Calculated properties

* HfZr3Mn8 in R3m: r2SCAN ΔH_f -0.1 eV per atom
* PtSb2 in Pnnm: r2SCAN elastic stiffness C11 153 GPa, elastic stiffness C12 69.3 GPa, elastic stiffness C13 96.7 GPa, elastic stiffness C22 234 GPa, elastic stiffness C23 53.2 GPa, elastic stiffness C33 186 GPa
* CoGe2Sr in Cmcm: r2SCAN magnitude of the Co quadrupole coupling constant 24.6 MHz, highest-frequency Co NQR line 5.22 MHz, germanium electric field gradient (V_zz) 7.10 ×10²¹ V/m², η_Q(Ge) 0.44, magnitude of the Ge quadrupole coupling constant 33.6 MHz, highest-frequency Ge NQR line 5.52 MHz
* CuMg14MnO16 in Pmmm: r2SCAN+U current spin polarization 100 %
* Ag3Cl7Pd in Cm: HSE06 calculated minimum vertical gap between the valence and conduction bands 1.23 eV, calculated E_g (with SOC) 1.05 eV
* BaCuTe3Y in Cmcm: r2SCAN+rVV10 Bader volume averaged over Ba sites 28.0 Å³, Bader volume averaged over Y sites 16.0 Å³, Bader volume averaged over Cu sites 16.3 Å³, Bader volume averaged over Te sites 41.6 Å³
* GdK3O8P2 in P21/m: r2SCAN elastic stiffness C44 23.9 GPa, elastic stiffness C55 32.3 GPa, elastic stiffness C66 24.3 GPa, elastic stiffness C15 2.5 GPa, elastic stiffness C25 4.2 GPa, elastic stiffness C35 4.7 GPa
* Ir3NiSc2Si4 in P-4m2, Mössbauer signal from 193Ir nuclei: r2SCAN average isomer shift relative to Ir metal 1.13 mm/s
* AuBa2RhZn6 in Fm-3m: r2SCAN Fermi-level DOS including spin-orbit effects 0.39 per eV per atom
* Al2ErGe2 in P-3m1: r2SCAN volume-normalized absorption cross section of a small nanosphere in water (400–700 nm) 11 μm²/μm³, volume-normalized absorption cross section of a small nanosphere in water (700–1350 nm) 7.6 μm²/μm³
* CoPt3 in R-3m: r2SCAN bulk elastic modulus 249 GPa
* C3H5KN2O5 in Pnnm: r2SCAN+rVV10 per-atom electron population of the occupied K(3p) states 6.0, occupied K 3p band centre relative to the VBM -11.14 eV, per-atom electron population of the occupied C(2p) states 1.8, occupied C 2p band centre relative to the VBM -6.11 eV, per-atom electron population of the occupied O(2p) states 4.8, occupied O 2p band centre relative to the VBM -2.96 eV